## amorphous HfO2 with 6.7 OH per nm², band of the bend of OH bonded to two Hf (the highest in wavenumber of 4 such; one mode per cell) at the reacting site after the step O-H* + MoO2Cl2 → O-MoO2Cl* + HCl, 1.2 nm² cell
r2SCAN+rVV10 results
remark: such values missed their lab check in r2SCAN+rVV10; one small patch, and a learned potential made the glass; the product may have lower forms
harmonic wavenumber: 905 cm-1
harmonic wavenumber with D in place of H: 671 cm-1

## monoclinic ZrO2 [P21/c], Ca on Zr's site next to Nb on Zr's site, in its lowest form at each charge
HSE06 results
remark: the supercell may bias an open shell's anisotropy; not checked against measurements
slope of the formation energy with tensile biaxial strain in the (001) plane (charge -2, Fermi level at the valence band top): -190 meV/%
slope of the formation energy with tensile strain under uniaxial stress along [100] (charge -2, Fermi level at the valence band top): -106 meV/%

## cobalt [Fm-3m], surface step with line direction [011] on the (100) plane, no reconstruction, monolayer-high, from the (7 -1 1) vicinal surface with 8.6 Å wide terraces
RPBE on rescaled PBEsol geometries results
remark: such dipoles came out smaller than the few measured ones
step dipole moment per period (positive if it lowers the work function): 0.043 D

## the reaction Si3H8* → SiH3SiHSiH3* + H* on Si-terminated Mo3Si(110) precovered with 3.0 CO per nm², 1.35 nm² cell
harmonic transition-state theory on rev-vdW-DF2 results
remark: this method missed its lab check on clean surfaces' barriers; it may split as it lands
log10 of the forward rate constant in s⁻¹ (200 °C): 8.3
log10 of the forward rate constant in s⁻¹ (300 °C): 9.2
log10 of the forward rate constant in s⁻¹ (400 °C): 9.8

## MgO [Fm-3m], B on Mg's site next to Ti on Mg's site, charge -1, spin 1, about Cs symmetry, nucleus: O with 5 Mg at 1.96 to 2.06 Å, 4.79 Å from the atom with the most spin
DD-PBE0 on HSE06 geometries results
isotropic ¹⁷O hyperfine coupling a: -25.0 MHz
axial ¹⁷O hyperfine coupling b (A∥ = a + 2b): -3.45 MHz
quadrupole coupling eQVzz/h of ¹⁷O: 1.44 MHz
net spin on the atom (in its Voronoi cell): 0.049 electrons

## Al(Me-amd)(C2H5)2(a) → Al(C2H5)2(a) + Me-amd(a) over RuAl(110) with Al/Ru termination, Me-amd: N,N'-dimethylacetamidinate
harmonic transition-state theory on rev-vdW-DF2 results
remark: this method missed its lab check on barriers
log10 of the forward rate constant in s⁻¹ (200 °C): 10.5
log10 of the forward rate constant in s⁻¹ (300 °C): 11.0
log10 of the forward rate constant in s⁻¹ (400 °C): 11.3
log10 of the backward rate constant in s⁻¹ (300 °C, per site at unit coverages): 8.8
log10 of the reaction probability per collision from the gas (300 °C): 0.0

## individual Si atom on the (110) surface of Al
PBEsol results
remark: the same calculation in r2SCAN+rVV10 missed its lab check on barriers
hopping diffusion barrier in the easiest direction: 0.759 eV
hopping diffusion barrier in the second easiest direction: 0.987 eV
barrier for exchange with a surface atom: 0.833 eV

## amorphous SiO2 surface model (OH coverage = 4.1 nm⁻²), band of the Si-O stretch of O bonded to Ru and Si (mixed with the Si-O stretch of OH bonded to Si; the lower in wavenumber of 2 such; one mode per cell) at the reacting site after the step O-H* + O-Ru(C5H5)* → (O)2Ru* + CpH (earlier: RuCp2 binds at O-H and loses Cp as CpH), simulation cell of 1.5 nm²
rev-vdW-DF2 results
remark: such values missed their lab check in r2SCAN+rVV10; one small patch, and a learned potential made the glass; the product may have lower forms
harmonic wavenumber: 871 cm-1

## wurtzite aluminum nitride [P63mc], Ni_{Al}, charge -2, spin 1/2, about Cs symmetry, nucleus: Al with 4 N at 1.83 to 1.91 Å, 3.1 Å from the atom with the most spin, mean of 2 alike
PBEsol on HSE06 geometries results
quadrupole coupling eQVzz/h of ²⁷Al: -5.11 MHz
net spin on the atom (in its Voronoi cell): 0.005 electrons

## ZnO, layered hexagonal, buckling suppressed by constraint, Be dopant on 25% of cation sites, Zn36Be12O48 SQS supercell, one configuration, coherent with wurtzite (0001) at 0% biaxial strain
r2SCAN+rVV10 results
remark: not checked against measurements
lattice constant a: 3.089 Å
lattice constant c: 4.990 Å

## Be-substituted BAs (F-43m, B-site dopant fraction 6.25%, dopant concentration 2.3×10²¹ cm⁻³), periodic dopants in charge state q = 0, undoped lattice parameters from r2SCAN, w/o SOC
TASK on r2SCAN geometries results
remark: not checked against measurements
Fermi level below the valence band edge (undoped host with as many holes in rigid bands): 0.669 eV
density of states at the Fermi level (undoped host with as many holes in rigid bands): 5.8e+21 per eV per cm³

## c-indium(III) oxide, Tc_{In}, 6-coordinate In site, mean In–O bond length 2.19 Å, spin-only moments 2 μB (charge +2) and 3 μB (charge +1), charge +1 in a higher-lying local minimum
HSE06 results
remark: such energies were too low in their lab check
vertical photoionization energy (electron release from charge +1): 2.04 eV